First-principles data

bare Ru(0001), F atom (bonded to Ti, and to Ru of the surface; F-Ti 1.93 Å, F-surface Ru 2.19 Å; one of 2 alike) of intact adsorbed TiF4, coverage 0.99 per nm² by r²SCAN ΔSCF on r²SCAN+rVV10 geometries (remark: not checked against measurements) -> F 1s binding energy shift relative to F bonded to Ti in gas-phase TiF₄ (work function of the adsorbate-free surface added) -4.04 eV, F 1s BE shift, initial-state part (adsorbate-free surface WF added, reference: F bonded to Ti in gas-phase TiF₄) -1.00 eV, F 1s BE shift due to final-state effects, referenced to F bound to Ti in TiF₄ vapor (WF of the adsorbate-free surface added to the BE) -3.04 eV
Li-P co-doped h-BN-like GaN (4.17% Li, 4.17% P of cation sites), constrained to be planar, cell and ions relaxed to zero stress, single Ga₄₄Li₂P₂N₄₈ SQS cell by LDA (remark: not checked against measurements) -> energy above the wurtzite phase 449.3 meV per formula unit